{"formula": "monoclinic Ag16CdIn14TeSe16S16", "sg": "C2, monoclinic", "case": "NSP calculation", "xc": "HSEsol", "ρ_calc [g/cm^3]": 5.43}
{"formula": "A15 Mo3Pt", "sg": "Pm-3n, cubic", "xc": "r2SCAN", "ρ_calc [g/cm^3]": 12.95, "energy above the convex hull of competing phases [meV/atom]": 67, "energy of cohesion [eV/atom]": 5.73, "density of states at the Fermi level [per eV per atom]": 0.94}
{"formula": "cubic ordered ZnTe0.875Se0.125", "sg": "F-43m, cubic", "xc": "r²SCAN+rVV10", "ρ_calc [g/cm^3]": 5.66, "energy above the convex hull of competing phases [meV/atom]": 12, "energy of cohesion [eV/atom]": 2.67}
{"formula": "tetragonal Cu15Al4Sn", "sg": "P4/mmm, tetragonal", "xc": "r2SCAN", "ρ_calc [g/cm^3]": 7.86, "energy above the convex hull of competing phases [meV/atom]": 31, "energy of cohesion [eV/atom]": 3.93, "density of states at the Fermi level [per eV per atom]": 0.26}